[harmonic transition-state theory on rev-vdW-DF2] Si₂Cl₆* → SiCl₂SiCl₃* + Cl* step on PtSi(011) with Si termination, axes b < a < c, and 5.1 F per nm² preadsorbed, supercell area of 1.58 nm² (remark: this method missed its lab check on clean surfaces' barriers; the layer rearranges into a higher form than its reference, and a lower one may exist; may be too fast, as any rise to the separated fragments isn't counted): log10 k_fwd (s⁻¹) at 200 °C = -17.7, log10 k_fwd (s⁻¹) at 300 °C = -12.5, log10 k_fwd (s⁻¹) at 400 °C = -8.8, decadic logarithm of the reactive sticking coefficient at 300 °C in the absence of blocking by the layer = -26.3
[ωB97M-V/C-PCM//B3LYP-D4] the aqueous cleavage of the Si-H bond of Si(OH)3-H by HF with H3O⁺, 3 further explicit waters, etchant at 1 mol/L, its parts already together, associative path (remark: this method missed its lab check): relative Gibbs energy of the pre-reactive complex (25 °C, separated reactants as zero) = 27.9 kJ/mol, ΔG‡(TS1) vs. separated reactants (Si–F formation + H transfer, 25 °C) = 70.8 kJ/mol, Gibbs free energy of the intermediate (adduct) relative to the separated reactants at 25 °C = 53.8 kJ/mol, G_rel of the second TS (Si–H bond rupture with H transfer, 25 °C, zero at the isolated reactants) = 75.4 kJ/mol, relative Gibbs energy of the post-reaction complex (25 °C, separated reactants as zero) = -90.1 kJ/mol
[HISS + one-dimensional multiphonon theory with HSE06 coupling] 4H-SiC (P6₃mc), defect pair of O at an interstitial site and H at an interstitial site, total spin moment of 1 μB in the 0 charge state and 0 μB in the -1 charge state, with a metastable structure in the -1 charge state (remark: one charge is never the lowest (negative U); such values missed their lab check badly, and real capture can be far faster): electron capture cross section by direct multiphonon emission at 300 K for the defect in charge state 0 = 5.6e-16 cm²
[CCSD(T)//ωB97X-D3(BJ)] BBr₃ + TiCl₄ → BBr₂Cl + TiBrCl₃ (gas-phase ligand exchange) (remark: not checked against measurements): enthalpy change of the reaction at 298 K = -11.5 kJ/mol